Within HSE, TlZnCsH4 (space group No. 107) is found to have a density ρ of 5.458 g/cm^3, an average nearest-neighbour interatomic distance of 2.103 Å, a unit cell dimension a of 4.159 Å, a unit-cell parameter c of 14.30 Å and a mean distance between the H site and its first-shell neighbors of 1.942 Å. monoclinic AlNbO4 (space group C2/m) (+1% biaxial strain in the (001) plane) was studied in HSE06+BSE, where its binding energy of the lowest zero-momentum exciton equals 1.155 eV, its energy of the lowest optically active exciton equals 4.395 eV and its refractive index at 589 nm including excitonic effects equals 2.090. Within vdW-DF3-opt1, VPd2Au (space group P4/mmm) is found to have a formation energy of -0.22 eV per atom. In2Te (space group No. 166) was studied in MACE-MPA-0 (machine-learned potential) (remark: without LO-TO splitting), where its maximum zone-center phonon frequency (no LO-TO splitting) equals 110 cm-1. Within GGA-PBEsol, ScSn2 (space group Cmcm) (remark: without LO-TO splitting) is found to have a maximum zone-center phonon frequency (no LO-TO splitting) of 221 cm-1. AlIn2P2N (space group No. 8) was studied in PET-OMat-S (machine-learned potential), where its incompressibility equals 81 GPa. Within OFR2, YSc2 (space group No. 191) is found to have an average volume per atom of 26.7 A^3/atom. Within GGA-PBEsol, AuZr3 (space group No. 123) (remark: without LO-TO splitting) is found to have a maximum zone-center phonon frequency (no LO-TO splitting) of 199 cm-1. HfTa2Pt2S10 (space group C2/m) (-0.75% biaxial strain in the (100) plane) was studied in DFT-LDA, where its theoretical energy gap equals 0.00 eV. Pd2ZrO6 (space group No. 162) (-0.5% uniaxial strain along [1-100]) was studied in HSE, where its theoretical lowest direct band-gap energy E_dir equals 2.763 eV. Within r²SCAN, MgCa2S3 (space group No. 164) is found to have an orientationally averaged effective hole mass (harmonic average) of 0.559 m0. InFe2Mn (space group No. 225) was studied in r²SCAN (remark: not the ground state), where its N(E) within ~0.2 eV of EF equals 1.212 states/eV per atom, its mean carrier speed at the Fermi energy equals 2.302 10⁵ m/s, its degree of spin polarisation around EF equals -69.33 % and its maximum site-projected spin moment equals 3.291 Bohr magnetons. Zn3Cd4S5Te2 (space group No. 160) (at 3 GPa) was studied in HISS, where its theoretical lowest direct band-gap energy E_dir equals 0.787 eV. γ-MgH2 (started as Pca21) was studied in SCAN (remark: doubtful: it includes the strain energy of another functional's geometry), where its formation energy equals -0.28 eV per atom. Experiment gives MgH2 (P42/mnm) a formation enthalpy of -75.3 kJ/mol (298.15 K). NiK2Sr2O2Se2 (space group No. 139) was studied in PBEsol+SOC, where its magnetization M equals 0.13 μB/atom. Within PET-MAD-S 1.6 (machine-learned potential), Ga3InN3Sb (space group No. 156) is found to have a formation energy of -0.18 eV per atom.